Al2O3/Si(001) interface with a nearby oxygen vacancy, 5.3 Å into the amorphous Al2O3 from interface 2, the lower (001) face of Si against Al2O3, at a site bonded to 3 Al, Fermi level at the VBM of Si, against O2 molecules by DFT-HSE06 (remark: one site in one model; includes a wider rearrangement of the stack; not converged with the cell's size; a lower structure may be missing; not checked against measurements) => formation energy (q = +2) 4.79 eV
amorphous InGaZnO4, O atom (bonded to 2 Ga and 1 Zn; 2.87 Å from the defect) at interstitial H (charge -1; as H on metal; nearest metals In at 1.8 Å, In at 2.2 Å, Zn at 2.4 Å, Ga at 3.1 Å and Ga at 3.3 Å) by LAK on r2SCAN geometries (remark: such values missed their lab check; a learned potential made the glass; usually not the lowest form at this charge; includes a lasting rearrangement of the glass) => electric quadrupole coupling constant C_Q of the O-17 nucleus 5.57 MHz
gaseous Cu(hfac)2, name: bis(hexafluoroacetylacetonato)copper by binary-encounter-Bethe (BEB) theory on G0W0 levels//ωB97X-D3(BJ) (remark: not checked against measurements) => total EI cross section (100 eV) 38.1 Å², total EI cross section (200 eV) 34.9 Å², total EI cross section (500 eV) 23.1 Å², total EI cross section (1000 eV) 14.8 Å²
vanadium nitride (VN) (space group P-6m2), Sn diffusing by the vacancy mechanism, replacing nitrogen, with a nitrogen-site vacancy as its partner by DFT-r2SCAN (remark: this method missed its lab check; a structure wasn't relaxed in its final electronic state; an upper bound) => extrinsic diffusion activation energy (fixed vacancy concentration) 2.95 eV
rhombohedral LaAlO3 (space group R-3c), N on O's site next to a vacancy of O, charge -1, atom: O with 2 Al at 1.88 to 1.92 Å and 4 La at 2.52 to 2.81 Å, 2.7 Å from the defect by HSE06 ΔSCF on r2SCAN geometries (remark: such values missed their lab check) => O 1s binding energy shift with respect to the pristine bulk -0.24 eV
p(2×2)-O/Ir(111) (0.25 ML, fcc hollow), C atom (bonded to 2 O and C) of intact adsorbed EtCOOH, surface coverage 0.98 nm⁻² by RPBE ΔSCF on r2SCAN+rVV10 geometries (remark: its lab check passed, but had no case like this; at best metastable, as a reacted form is lower) => C 1s binding energy (referenced to the Fermi level, calibrated to one measured line) 287.42 eV
amorphous Si3N4 substrate covered with NH2 at 4.3 per nm² and NH at 4.3 per nm², etch step (*N)2(*NH)Si(NH2) + HF(g) + HF(g) → (*N)2SiF(NH2)···*NH2 + HF(g) (HF adding across the Si-N back bond (to *NH), with a second HF as the proton's relay), at the Si coordinated before reaction to four N (1.71, 1.71, 1.81, 1.85 Å), 1.16 nm² cell by r2SCAN+rVV10 (remark: this method missed its lab check on barriers; a higher saddle may lie on the way; its edge-sharing tetrahedra may be unusually reactive; one patch of a glass that a learned potential made; one site of one small amorphous model; other bonds change too; the saddle covers only a later part of the step; the saddle covers only part of the step; the surface is metastable, as it has a lower form) => backward barrier from the surface-bound products 2.55 eV
reaction HfCpCl2* → HfCpCl* + Cl* on Si-terminated HfSi(210) (axes b < c < a) by rev-vdW-DF2 => dTS(Hf-Cl), breaking bond 3.57 Å, magnitude of the TS imaginary frequency with the slab atoms held fixed 37 cm⁻¹, net Bader charge of the adsorbate at the transition state -0.42 e, zero-point vibrational energy correction to the forward reaction barrier -0.04 eV
reaction Mo(C6H6)2(g) + 13/2 N2H4(g) → MoN(s) + 12 HCN(g) + 13 H2(g) by optB88-vdW//rev-vdW-DF2 (remark: this method missed its lab check, putting depositions too far uphill) => electronic energy change of the reaction, ΔE 10.42 eV, reaction Gibbs energy at 200 °C with all gaseous species at partial pressures of 1 bar -5.12 eV, reaction Gibbs energy at 300 °C with all gaseous species at partial pressures of 1 bar -7.61 eV, reaction Gibbs energy at 400 °C with all gaseous species at partial pressures of 1 bar -10.13 eV
gas-phase dissociative ionization e⁻ + Ti(CH2Ph)Cl3 → TiCl3 + CH2Ph⁺ + 2 e⁻ by PBE0-D3(BJ)//ωB97X-D3(BJ) (remark: not checked against measurements) => thermodynamic energy threshold E_thr at 0 K 9.06 eV
substitutional H on an O site in amorphous indium lanthanum oxide (In/La = 5/1), n = 5 electron-trap sites, EF = E_CBM by DFT-r2SCAN (remark: a learned potential made the glass; not checked against measurements) => fraction of sites where charge state +1 has the lowest formation energy 100 %
Si(001)-(2×1):H surface, apart from the reacting sites, reaction InCl3(g) → InCl2* + Cl* (dissociative adsorption) at neighbouring atoms of two dimers in one row (bare Si and bare Si), 2.36 nm² slab cell by r2SCAN+rVV10 => ZPE contribution to the overall reaction energy, from the separated reactants to the product 0.04 eV
diffusion of the pair of substitutional C and a vacancy on N sites along the Σ3 (111)[1-10] symmetric tilt grain boundary in rock-salt TiN by DFT-r2SCAN (remark: not checked against measurements) => migration barrier Em, [1-10] direction 4.01 eV, migration barrier Em, [11-2] direction 4.01 eV, excess migration barrier over bulk for the easiest direction -0.53 eV, migration barrier in the easiest direction minus the bulk's, plus the segregation energy -0.72 eV
amorphous indium gallium zinc oxide with an atomic ratio of In:Ga:Zn = 4:1:1, O atom (bonded to 4 In; to 5 In without the defect; 3.26 Å from the defect) at an O vacancy (charge 0; the missing O was bonded to 3 In and 2 Zn; nearest metals In at 1.5 Å, In at 2.3 Å, In at 2.4 Å, Zn at 2.4 Å and Zn at 2.5 Å) by DFT-r2SCAN (remark: such values missed their lab check; a learned potential made the glass) => electric quadrupole coupling constant C_Q of the O-17 nucleus -2.37 MHz, EFG tensor asymmetry 0.38
amorphous Ga-Zn oxide (Ga:Zn = 2:1), O atom (bonded to 2 Ga and 1 Zn; 2.85 Å from the defect) at an O vacancy holding one H (charge +1; as H on metal; the missing O was bonded to 3 Ga; nearest metals Ga at 1.7 Å, Ga at 2.1 Å, Ga at 3.0 Å, Ga at 3.0 Å and Zn at 3.1 Å) by DFT-r2SCAN (remark: not checked against measurements; a learned potential made the glass; without the cell's charged background, about 0.2 eV higher per unit of positive charge; with the core hole its sign may differ) => initial-state O 1s core-level shift (CLS) from the mean O binding energy in the defect-free film 0.09 eV, initial-state contribution to the O 1s binding energy shift, referenced to the same atom with no defect present 0.05 eV
F-covered α-cristobalite SiO2(101) (4.9 F atoms/nm²), one impact of a neutral 50 eV Ar atom, incident along the surface normal, aim point 0.1 Å from the topmost Si, trajectory 0.72 Å from F (1.3 Å above the top) and 0.10 Å from Si (0.1 Å below the top), T = 0 K, depth measured down from the topmost host atom (negative above) by r2SCAN molecular dynamics (remark: one trajectory, not a mean) => projectile depth position (t = 26.2 fs) -1.34 Å, projectile depth position (t = 37.8 fs) -0.93 Å, projectile depth position (t = 65.9 fs) -1.18 Å, projectile depth position (t = 94.2 fs) -1.63 Å, projectile depth position (t = 140.2 fs) -2.73 Å, projectile depth position (t = 168.9 fs) -3.46 Å